crystal  space group  functional  remark  enthalpy of mixing ΔH_mix from the I-4 end members Zr2GeSiO8 and Sn2GeSiO8 [meV/atom]
ZrSnGeSiO8  I-4  LAK  doubtful: it includes the strain energy of another functional's geometry  -6.877